DFT results

formula & symmetry & case & method & remark & result \\
\hline
low quartz (SiO2) & - & S on the O site complexed with Ge on the Si site, charge +1, spin 1/2, about C1 symmetry, nucleus: O with 2 Si at 1.62 Å, 2.88 Å from the atom with the most spin & r2SCAN on HSE06 geometries & - & ¹⁷O quadrupolar coupling constant C_Q -4.92 MHz; atomic spin population (Voronoi partitioning) 0.036 electrons \\
InGaZnO4 & P2/m & F in an interstitial position complexed with W on the In site, Ga and Zn ordered in rows, charge +1, spin 1/2, on the In site with 6 O at a mean 2.19 Å, about Cs symmetry, nucleus: O with 1 W at 2.02 Å, 1 Zn at 2.08 Å and 2 In at 2.23 to 2.24 Å, 2.02 Å from the atom with the most spin, mean of 2 alike & r2SCAN on HSE06 geometries & sensitive to the k-mesh & ¹⁷O quadrupolar coupling constant C_Q 1.49 MHz; atomic spin population (Voronoi partitioning) 0.050 electrons \\
monoclinic HfO2 & - & Nb on the Hf site complexed with La on the Hf site, charge -1, spin 1/2, about C1 symmetry, nucleus: O with 1 Nb at 2.04 Å and 2 Hf at 2.07 to 2.12 Å, 2.04 Å from the atom with the most spin & r2SCAN on HSE06 geometries & the sign means little, as η is near 1 & ¹⁷O quadrupolar coupling constant C_Q 1.60 MHz \\
ZnO & - & Pb on the Zn site, charge +1, spin 1/2, about C3v symmetry, nucleus: O with 3 Zn at 2.00 to 2.01 Å and 1 Pb at 2.19 Å, 2.19 Å from the atom with the most spin, mean of 4 alike & r2SCAN on HSE06 geometries & - & ¹⁷O quadrupolar coupling constant C_Q -1.90 MHz; atomic spin population (Voronoi partitioning) 0.154 electrons \\